We ran r2SCAN on Sr2Ni2SiP (Cmc21) and found that its bulk modulus is 74 GPa.
We ran r2SCAN on Zn3K2O4 (C2/c) and found that its density is 4.31 g/cm³, its energy above competing phases is -17 meV/atom and its cohesive energy is 3.53 eV/atom.